- Na3O2Tl (Pnma): Boltzmann equation in r2SCAN fractional contribution of intermode tunnelling to κ_ph at room temperature from the phonon Boltzmann equation in r2SCAN 9.02 %, lattice thermal conductivity anisotropy κ_max/κ_min at room temperature (r2SCAN) 1.3, lattice thermal conductivity along the least conductive direction at room temperature (r2SCAN) 2.68 W/m-K, mode-averaged phonon linewidth normalized by frequency at room temperature with the r2SCAN meta-GGA 2.7 %, orientation-averaged phonon thermal conductivity at room temperature from r²SCAN Boltzmann transport calculations 2.99 W/m-K
- BaSiN2 (Cmce): Boltzmann equation in r2SCAN fractional contribution of intermode tunnelling to κ_ph at room temperature from the phonon Boltzmann equation in r2SCAN 3.01 %, max/min LTC anisotropy at room temperature (DFT-r2SCAN + BTE) 2.59, worst-direction phonon thermal conductivity k_ph at room temperature (Boltzmann transport, r2SCAN) 3.85 W/m-K, mean ratio of phonon line width to phonon frequency at room temperature (DFT-BTE, r2SCAN) 1.28 %, orientation-averaged phonon thermal conductivity at room temperature from r²SCAN Boltzmann transport calculations 7.64 W/m-K
- ZnInON (Pca21): Boltzmann equation in r2SCAN fractional contribution of intermode tunnelling to κ_ph at room temperature from the phonon Boltzmann equation in r2SCAN 1.07 %, max/min LTC anisotropy at room temperature (DFT-r2SCAN + BTE) 1.20, worst-direction phonon thermal conductivity k_ph at room temperature (Boltzmann transport, r2SCAN) 22.83 W/m-K, mean ratio of phonon line width to phonon frequency at room temperature (DFT-BTE, r2SCAN) 0.80 %, orientationally averaged κ_lat at room temperature from r2SCAN 25.0 W/m-K
- GePtTe (P213): Boltzmann equation in r2SCAN fractional contribution of intermode tunnelling to κ_ph at room temperature from the phonon Boltzmann equation in r2SCAN 0.46 %, max/min LTC anisotropy at room temperature (DFT-r2SCAN + BTE) 1.00, worst-direction phonon thermal conductivity k_ph at room temperature (Boltzmann transport, r2SCAN) 14.55 W/m-K, mean ratio of phonon line width to phonon frequency at room temperature (DFT-BTE, r2SCAN) 0.31 %, orientation-averaged phonon thermal conductivity at room temperature from r²SCAN Boltzmann transport calculations 14.55 W/m-K
- MoSeTe (P-3m1): Boltzmann equation in r2SCAN+rVV10 fractional contribution of intermode tunnelling to κ_ph at room temperature from the phonon Boltzmann equation in r2SCAN 0.14 %, max/min LTC anisotropy at room temperature (DFT-r2SCAN + BTE) 15.95, worst-direction phonon thermal conductivity k_ph at room temperature (Boltzmann transport, r2SCAN) 1.99 W/m-K, mean ratio of phonon line width to phonon frequency at room temperature (DFT-BTE, r2SCAN) 0.36 %, orientation-averaged phonon thermal conductivity at room temperature from r²SCAN Boltzmann transport calculations 21.81 W/m-K
- O5SiZn2 (Imm2): Boltzmann equation in r2SCAN fractional contribution of intermode tunnelling to κ_ph at room temperature from the phonon Boltzmann equation in r2SCAN 3.79 %, max/min LTC anisotropy at room temperature (DFT-r2SCAN + BTE) 1.29, worst-direction phonon thermal conductivity k_ph at room temperature (Boltzmann transport, r2SCAN) 5.82 W/m-K, mean ratio of phonon line width to phonon frequency at room temperature (DFT-BTE, r2SCAN) 2.26 %, orientationally averaged κ_lat at room temperature from r2SCAN 6.83 W/m-K
- Sn3Te4 (R-3m): Boltzmann equation in r2SCAN+rVV10 fractional contribution of intermode tunnelling to κ_ph at room temperature from the phonon Boltzmann equation in r2SCAN 5.00 %, mean fractional phonon linewidth ⟨Γ/ω⟩ at room temperature from vdW-corrected r²SCAN 1.9 %
- Ga2GeN4Zn (I-42m): Boltzmann equation in r2SCAN fractional contribution of intermode tunnelling to κ_ph at room temperature from the phonon Boltzmann equation in r2SCAN 0.22 %, max/min LTC anisotropy at room temperature (DFT-r2SCAN + BTE) 1.05, worst-direction phonon thermal conductivity k_ph at room temperature (Boltzmann transport, r2SCAN) 84.69 W/m-K, mean ratio of phonon line width to phonon frequency at room temperature (DFT-BTE, r2SCAN) 0.39 %, orientation-averaged phonon thermal conductivity at room temperature from r²SCAN Boltzmann transport calculations 85.99 W/m-K, average lattice thermal conductivity at room temperature for a grain size of 20 nm (r2SCAN) 11.12 W/m-K
- AlO4V (P-1): Boltzmann equation in r2SCAN fractional contribution of intermode tunnelling to κ_ph at room temperature from the phonon Boltzmann equation in r2SCAN 8.01 %, max/min LTC anisotropy at room temperature (DFT-r2SCAN + BTE) 1.35, worst-direction phonon thermal conductivity k_ph at room temperature (Boltzmann transport, r2SCAN) 6.83 W/m-K, mode-averaged phonon linewidth normalized by frequency at room temperature with the r2SCAN meta-GGA 1.3 %, orientationally averaged κ_lat at room temperature from r2SCAN 8.08 W/m-K
- Al2Te6Zn3 (R3): Boltzmann equation in r2SCAN+rVV10 fractional contribution of intermode tunnelling to κ_ph at room temperature from the phonon Boltzmann equation in r2SCAN 1.53 %, max/min LTC anisotropy at room temperature (DFT-r2SCAN + BTE) 1.07, worst-direction phonon thermal conductivity k_ph at room temperature (Boltzmann transport, r2SCAN) 4.63 W/m-K, mean ratio of phonon line width to phonon frequency at room temperature (DFT-BTE, r2SCAN) 1.27 %, orientation-averaged phonon thermal conductivity at room temperature from r²SCAN Boltzmann transport calculations 4.74 W/m-K
- Gd2MoO6 (C2/c): Boltzmann equation in r2SCAN fractional contribution of intermode tunnelling to κ_ph at room temperature from the phonon Boltzmann equation in r2SCAN 19.78 %, mean ratio of phonon line width to phonon frequency at room temperature (DFT-BTE, r2SCAN) 2.49 %
- Al2CaP2 (P63/mmc): Boltzmann equation in r2SCAN+rVV10 fractional contribution of intermode tunnelling to κ_ph at room temperature from the phonon Boltzmann equation in r2SCAN 1.27 %, max/min LTC anisotropy at room temperature (DFT-r2SCAN + BTE) 1.55, worst-direction phonon thermal conductivity k_ph at room temperature (Boltzmann transport, r2SCAN) 12.65 W/m-K, mean ratio of phonon line width to phonon frequency at room temperature (DFT-BTE, r2SCAN) 0.62 %, orientation-averaged phonon thermal conductivity at room temperature from r²SCAN Boltzmann transport calculations 17.27 W/m-K
- Cd6O8Sn (Fm-3m): Boltzmann equation in r2SCAN fractional contribution of intermode tunnelling to κ_ph at room temperature from the phonon Boltzmann equation in r2SCAN 10.34 %, max/min LTC anisotropy at room temperature (DFT-r2SCAN + BTE) 1.00, worst-direction phonon thermal conductivity k_ph at room temperature (Boltzmann transport, r2SCAN) 4.28 W/m-K, mode-averaged phonon linewidth normalized by frequency at room temperature with the r2SCAN meta-GGA 4.8 %, orientationally averaged κ_lat at room temperature from r2SCAN 4.28 W/m-K
- alpha-Gd2Mo3O12: Boltzmann equation in r2SCAN fractional contribution of intermode tunnelling to κ_ph at room temperature from the phonon Boltzmann equation in r2SCAN 53.28 %, mean ratio of phonon line width to phonon frequency at room temperature (DFT-BTE, r2SCAN) 7.19 %
- Ca5N6Si2 (C2/m): Boltzmann equation in r2SCAN fractional contribution of intermode tunnelling to κ_ph at room temperature from the phonon Boltzmann equation in r2SCAN 33.57 %, max/min LTC anisotropy at room temperature (DFT-r2SCAN + BTE) 1.46, worst-direction phonon thermal conductivity k_ph at room temperature (Boltzmann transport, r2SCAN) 1.63 W/m-K, mode-averaged phonon linewidth normalized by frequency at room temperature with the r2SCAN meta-GGA 3.5 %, orientation-averaged phonon thermal conductivity at room temperature from r²SCAN Boltzmann transport calculations 1.93 W/m-K
- tetragonal TlInSe2 (I4/mcm): Boltzmann equation in r2SCAN+rVV10 fractional contribution of intermode tunnelling to κ_ph at room temperature from the phonon Boltzmann equation in r2SCAN 11.00 %, max/min LTC anisotropy at room temperature (DFT-r2SCAN + BTE) 3.75, worst-direction phonon thermal conductivity k_ph at room temperature (Boltzmann transport, r2SCAN) 0.40 W/m-K, mean ratio of phonon line width to phonon frequency at room temperature (DFT-BTE, r2SCAN) 6.00 %, orientation-averaged phonon thermal conductivity at room temperature from r²SCAN Boltzmann transport calculations 0.76 W/m-K
- CoNbO4 (C2/m): Boltzmann equation in r2SCAN+rVV10 fractional contribution of intermode tunnelling to κ_ph at room temperature from the phonon Boltzmann equation in r2SCAN 1.03 %, max/min LTC anisotropy at room temperature (DFT-r2SCAN + BTE) 1.34, worst-direction phonon thermal conductivity k_ph at room temperature (Boltzmann transport, r2SCAN) 23.74 W/m-K, mean ratio of phonon line width to phonon frequency at room temperature (DFT-BTE, r2SCAN) 0.75 %, average lattice thermal conductivity at room temperature (r2SCAN+rVV10) 26.8 W/m-K
- Ho3ScO6 (R-3): Boltzmann equation in r2SCAN fractional contribution of intermode tunnelling to κ_ph at room temperature from the phonon Boltzmann equation in r2SCAN 2.97 %, max/min LTC anisotropy at room temperature (DFT-r2SCAN + BTE) 1.14, lattice thermal conductivity along the least conductive direction at room temperature (r2SCAN) 11.35 W/m-K, mean ratio of phonon line width to phonon frequency at room temperature (DFT-BTE, r2SCAN) 1.45 %, orientation-averaged phonon thermal conductivity at room temperature from r²SCAN Boltzmann transport calculations 12.41 W/m-K
- BaO2Zn (P3121): Boltzmann equation in r2SCAN fractional contribution of intermode tunnelling to κ_ph at room temperature from the phonon Boltzmann equation in r2SCAN 9.36 %, max/min LTC anisotropy at room temperature (DFT-r2SCAN + BTE) 1.16, worst-direction phonon thermal conductivity k_ph at room temperature (Boltzmann transport, r2SCAN) 2.72 W/m-K, mean ratio of phonon line width to phonon frequency at room temperature (DFT-BTE, r2SCAN) 3.16 %, orientationally averaged κ_lat at room temperature from r2SCAN 2.87 W/m-K
- Al2GeN4Zn (I-42m): Boltzmann equation in r2SCAN fractional contribution of intermode tunnelling to κ_ph at room temperature from the phonon Boltzmann equation in r2SCAN 0.23 %, max/min LTC anisotropy at room temperature (DFT-r2SCAN + BTE) 1.11, lattice thermal conductivity along the least conductive direction at room temperature (r2SCAN) 73.65 W/m-K, mean ratio of phonon line width to phonon frequency at room temperature (DFT-BTE, r2SCAN) 0.43 %, orientation-averaged phonon thermal conductivity at room temperature from r²SCAN Boltzmann transport calculations 79.28 W/m-K
- P4Sr3Zn2 (C2/m): Boltzmann equation in r2SCAN fractional contribution of intermode tunnelling to κ_ph at room temperature from the phonon Boltzmann equation in r2SCAN 4.00 %, mean ratio of phonon line width to phonon frequency at room temperature (DFT-BTE, r2SCAN) 2.00 %
- CaAlSiO4F (C2/c): Boltzmann equation in r2SCAN fractional contribution of intermode tunnelling to κ_ph at room temperature from the phonon Boltzmann equation in r2SCAN 8.92 %, max/min LTC anisotropy at room temperature (DFT-r2SCAN + BTE) 1.64, worst-direction phonon thermal conductivity k_ph at room temperature (Boltzmann transport, r2SCAN) 5.70 W/m-K, mean ratio of phonon line width to phonon frequency at room temperature (DFT-BTE, r2SCAN) 1.81 %, orientationally averaged κ_lat at room temperature from r2SCAN 7.38 W/m-K
- InO2Rb (R-3m): Boltzmann equation in r2SCAN fractional contribution of intermode tunnelling to κ_ph at room temperature from the phonon Boltzmann equation in r2SCAN 2.09 %, max/min LTC anisotropy at room temperature (DFT-r2SCAN + BTE) 1.60, lattice thermal conductivity along the least conductive direction at room temperature (r2SCAN) 5.77 W/m-K, mean ratio of phonon line width to phonon frequency at room temperature (DFT-BTE, r2SCAN) 2.19 %, orientation-averaged phonon thermal conductivity at room temperature from r²SCAN Boltzmann transport calculations 8.09 W/m-K
- Cu2MgS2Se2Si (C2): Boltzmann equation in r2SCAN fractional contribution of intermode tunnelling to κ_ph at room temperature from the phonon Boltzmann equation in r2SCAN 2.45 %, max/min LTC anisotropy at room temperature (DFT-r2SCAN + BTE) 1.19, worst-direction phonon thermal conductivity k_ph at room temperature (Boltzmann transport, r2SCAN) 4.08 W/m-K, mean ratio of phonon line width to phonon frequency at room temperature (DFT-BTE, r2SCAN) 2.85 %, orientationally averaged κ_lat at room temperature from r2SCAN 4.48 W/m-K
- Mg(OH)F (Pnma): Boltzmann equation in r2SCAN+rVV10 fractional contribution of intermode tunnelling to κ_ph at room temperature from the phonon Boltzmann equation in r2SCAN 6.23 %, max/min LTC anisotropy at room temperature (DFT-r2SCAN + BTE) 2.14, worst-direction phonon thermal conductivity k_ph at room temperature (Boltzmann transport, r2SCAN) 7.26 W/m-K, mean ratio of phonon line width to phonon frequency at room temperature (DFT-BTE, r2SCAN) 5.92 %, orientation-averaged phonon thermal conductivity at room temperature from r²SCAN Boltzmann transport calculations 10.66 W/m-K
- Mn2P2Ra (I4/mmm): Boltzmann equation in r2SCAN fractional contribution of intermode tunnelling to κ_ph at room temperature from the phonon Boltzmann equation in r2SCAN 1.08 %, mean ratio of phonon line width to phonon frequency at room temperature (DFT-BTE, r2SCAN) 1.01 %
- ordered Mg0.25Cd0.25Zn0.5S (I-42m): Boltzmann equation in r2SCAN+rVV10 fractional contribution of intermode tunnelling to κ_ph at room temperature from the phonon Boltzmann equation in r2SCAN 1.08 %, max/min LTC anisotropy at room temperature (DFT-r2SCAN + BTE) 1.17, smallest principal value of the lattice thermal conductivity tensor at room temperature from r²SCAN with van der Waals interactions 9.66 W/m-K, mean ratio of phonon line width to phonon frequency at room temperature (DFT-BTE, r2SCAN) 1.31 %, orientation-averaged phonon thermal conductivity at room temperature from r²SCAN Boltzmann transport calculations 10.76 W/m-K
- CdO (Fm-3m): Boltzmann equation in r2SCAN fractional contribution of intermode tunnelling to κ_ph at room temperature from the phonon Boltzmann equation in r2SCAN 1.86 %, mode-averaged phonon linewidth normalized by frequency at room temperature with the r2SCAN meta-GGA 5.6 %
- InLiMg2Te4 (I-42m): Boltzmann equation in r2SCAN+rVV10 fractional contribution of intermode tunnelling to κ_ph at room temperature from the phonon Boltzmann equation in r2SCAN 1.05 %, max/min LTC anisotropy at room temperature (DFT-r2SCAN + BTE) 1.22, worst-direction phonon thermal conductivity k_ph at room temperature (Boltzmann transport, r2SCAN) 5.49 W/m-K, mean ratio of phonon line width to phonon frequency at room temperature (DFT-BTE, r2SCAN) 1.23 %, average lattice thermal conductivity at room temperature (r2SCAN+rVV10) 5.88 W/m-K
- Bi4CdTe7 (P-3m1): Boltzmann equation in r2SCAN+rVV10 fractional contribution of intermode tunnelling to κ_ph at room temperature from the phonon Boltzmann equation in r2SCAN 15.14 %, mean ratio of phonon line width to phonon frequency at room temperature (DFT-BTE, r2SCAN) 3.26 %, orientation-averaged phonon thermal conductivity at room temperature from r²SCAN Boltzmann transport calculations 1.11 W/m-K
- Bi2Sr2Te5 (P-3m1): Boltzmann equation in r2SCAN+rVV10 fractional contribution of intermode tunnelling to κ_ph at room temperature from the phonon Boltzmann equation in r2SCAN 7.95 %, max/min LTC anisotropy at room temperature (DFT-r2SCAN + BTE) 2.72, smallest principal value of the lattice thermal conductivity tensor at room temperature from r²SCAN with van der Waals interactions 0.79 W/m-K, mean fractional phonon linewidth ⟨Γ/ω⟩ at room temperature from vdW-corrected r²SCAN 1.7 %, orientation-averaged phonon thermal conductivity at room temperature from r²SCAN Boltzmann transport calculations 1.69 W/m-K
- Ga2Ge2S5 (Pna21): Boltzmann equation in r2SCAN fractional contribution of intermode tunnelling to κ_ph at room temperature from the phonon Boltzmann equation in r2SCAN 5.13 %, lattice thermal conductivity anisotropy κ_max/κ_min at room temperature (r2SCAN) 1.49, lattice thermal conductivity along the least conductive direction at room temperature (r2SCAN) 2.38 W/m-K, mode-averaged phonon linewidth normalized by frequency at room temperature with the r2SCAN meta-GGA 1.1 %, orientation-averaged phonon thermal conductivity at room temperature from r²SCAN Boltzmann transport calculations 3.05 W/m-K